First-principles data

- AlAu2Zn2 (space group #13), germanium at the aluminum position, on 1 of 6 sublattice sites: r2SCAN lattice constant a 4.409 angstrom, lattice parameter b 9.027 angstrom, lattice parameter c 6.330 angstrom, ⟨dNN⟩ (dopant site, 12-fold coordination) 2.950 angstrom, relative variation of the volume per atom 0.749 %
- hexagonal NW (space group #187), ruthenium at the tungsten position, on 1 of 18 sublattice sites: r2SCAN lattice constant a 2.856 angstrom, lattice parameter c 2.915 angstrom, ⟨dNN⟩ (dopant site, 6-fold coordination) 2.356 angstrom, relative variation of the volume per atom 0.464 %
- AlNSc2 (space group #194): r2SCAN lattice constant a 3.204 angstrom, lattice parameter c 14.51 angstrom
- KNbO3 (space group P4mm), Eu substituting for K, 1 in 6: PBEsol lattice constant a 3.988 angstrom, lattice parameter c 3.989 angstrom, ⟨dNN⟩ (dopant site, 12-fold coordination) 2.759 angstrom, relative variation of the volume per atom -0.979 %
- Al8CoHf2 (space group #123): r2SCAN lattice constant a 4.079 angstrom, lattice parameter c 10.66 angstrom
- SbTi3 (space group #140): r2SCAN lattice constant a 10.54 angstrom, lattice parameter c 5.242 angstrom, density 6.058 g/cc, average nearest-neighbor distance 2.716 angstrom, shortest interatomic contact 2.621 angstrom [measured: a = 10.465, c = 5.264 Å (D8_m)]
- IrSiTi (space group #187): r2SCAN lattice constant a 4.163 angstrom, lattice parameter c 2.864 angstrom, density 10.36 g/cc, average nearest-neighbor distance 2.535 angstrom, average distance from Si to its 3 nearest neighbors 2.404 angstrom
- Bi4GeSnTe8 (space group #10): r2SCAN+rVV10 lattice constant a 7.592 angstrom, lattice parameter b 4.373 angstrom, lattice parameter c 14.28 angstrom, density 7.287 g/cc, average nearest-neighbor distance 3.046 angstrom, ∠(a, c) of the conventional cell 100.1 deg
- Li2ScMnS4 (space group P2/m): r2SCAN lattice constant a 6.211 angstrom, lattice parameter b 3.640 angstrom, lattice parameter c 6.381 angstrom
- AgLiO4S (space group #82), manganese at the silver position, on 1 of 5 sublattice sites: r2SCAN lattice constant a 5.057 angstrom, lattice parameter c 7.523 angstrom, ⟨dNN⟩ (dopant site, 4-fold coordination) 2.124 angstrom, relative variation of the volume per atom -0.496 %
- Mn2Cr3GaS8 (space group R-3m), Cu substituting for Mn, 1 in 4: r2SCAN lattice constant a 7.095 angstrom, lattice parameter c 17.52 angstrom, ⟨dNN⟩ (dopant site, 4-fold coordination) 2.309 angstrom, relative variation of the volume per atom -1.957 %
- As14InTe20 (space group R3): rVV10 lattice constant a 11.07 angstrom, lattice parameter c 29.26 angstrom
- Ag2MgSiTe4 (space group #121), gold at the silver position, on 1 of 8 sublattice sites: r2SCAN lattice constant a 6.319 angstrom, lattice parameter c 12.50 angstrom, ⟨dNN⟩ (dopant site, 4-fold coordination) 2.736 angstrom, relative variation of the volume per atom -0.278 %
- AgAlTe2 (space group #122), gold at the aluminum position, on 1 of 10 sublattice sites: r2SCAN lattice constant a 6.362 angstrom, lattice parameter c 12.14 angstrom, ⟨dNN⟩ (dopant site, 4-fold coordination) 2.703 angstrom, relative variation of the volume per atom -0.029 %
- LiLaNiSn (space group F-43m): PBEsol lattice constant a 6.703 angstrom, density 7.128 g/cc, average nearest-neighbor distance 2.903 angstrom, average distance from La to its 8 nearest neighbors 2.903 angstrom
- λ-MnO2: HSE06 (remark: not the ground state) lattice constant a 8.029 angstrom, density 4.462 g/cc, average nearest-neighbor distance 1.894 angstrom, shortest interatomic contact 1.894 angstrom [measured: a = 8.029 Å (spinel (λ)); MnO2 (phase not stated): density 5 g/cm³ (298 K)]